When an O atom (bonded to 2 In, 1 Ga and 1 Zn; to 1 In, 1 Ga and 1 Zn without the defect; 2.62 Å from the defect) at interstitial H (charge -1; as H on metal; nearest metals Ga at 1.5 Å, Ga at 2.8 Å, Zn at 3.0 Å, Ga at 3.1 Å and Zn at 3.7 Å) in InGaZnO4 in a low-density amorphous state at 5.24 g/cm³ is calculated with r²SCAN (remark: such values missed their lab check; a learned potential made the glass; usually not the lowest form at this charge), the electric quadrupole coupling constant C_Q of the O-17 nucleus is 0.88 MHz and the electric field gradient asymmetry parameter is 0.55.